Calculated properties

PN₂Br₅ (P1) by r2SCAN+D3(BJ) (remark: doubtful) => mh* (harmonic average over directions) 1.836 m₀
AuK₄H₃ (Fmmm) by r2SCAN (remark: doubtful) => mh* (harmonic average over directions) 1.058 m₀
CsGeSbI₆ (P312) by r2SCAN (remark: doubtful) => mh* (harmonic average over directions) 7.484 m₀
AgBGe4N4 (P-43m) by r2SCAN => mh* (harmonic average over directions) 1.024 m₀
LaCaNaBr₆ (P3) by PBEsol (remark: doubtful) => mh* (harmonic average over directions) 0.838 m₀
Li2ZnGeS4 (Aem2) by r2SCAN (remark: doubtful) => mh* (harmonic average over directions) 0.704 m₀
C3H6Cl6Si3 (P-1), at 2 GPa by rev-vdW-DF2 => mh* (harmonic average over directions) 2.718 m₀
high-pressure clinoenstatite (magnesium metasilicate) by LDA (remark: doubtful) => mh* (harmonic average over directions) 2.604 m₀